PET-MAD-S 1.6 (machine-learned potential) run on Al2C4Ta3Ti3 (P-3m1, trigonal) finished: frequency of the lowest Γ-point optical mode (negative values denote imaginary frequencies) = 56.19 cm⁻¹
DFT-PBE run on CdTe2Zn (P-4m2, tetragonal) finished: frequency of the lowest Γ-point optical mode (negative values denote imaginary frequencies) = 44.28 cm⁻¹
PET-OMAD-S (machine-learned potential) run on CdHgSSe (R3m) finished: frequency of the lowest Γ-point optical mode (negative values denote imaginary frequencies) = 24.26 cm⁻¹
DFT-PBEsol run on Bi2O2Se (I4/mmm, tetragonal) finished: frequency of the lowest Γ-point optical mode (negative values denote imaginary frequencies) = 55.53 cm⁻¹
DFT-PBEsol run on Na2FI (R-3m) (remark: doubtful) finished: frequency of the lowest Γ-point optical mode (negative values denote imaginary frequencies) = 16.27 cm⁻¹
DFT-PBEsol run on BaP2Pd2 (I4/mmm, tetragonal), started as I4/mmm finished: frequency of the lowest Γ-point optical mode (negative values denote imaginary frequencies) = 62.23 cm⁻¹
DFT-PBEsol run on rock salt FLi, +0.8% uniaxial strain along [001] finished: frequency of the lowest Γ-point optical mode (negative values denote imaginary frequencies) = 281.5 cm⁻¹, relative permittivity ε_r (electronic contribution, averaged over directions) = 2.082, static refractive index n(0) averaged over directions = 1.443, Δn (n_e − n_o) = 0.002; vs lab value: unstrained FLi (Fm-3m): electronic permittivity = 1.9 (table mostly at 300 K), refractive index = 1.3915 (single crystal, at 589 nm, 293 K)
TPSS run on AgBa2Sb (Fm-3m, cubic), +3% biaxial strain in the (001) plane finished: frequency of the lowest Γ-point optical mode (negative values denote imaginary frequencies) = 49.50 cm⁻¹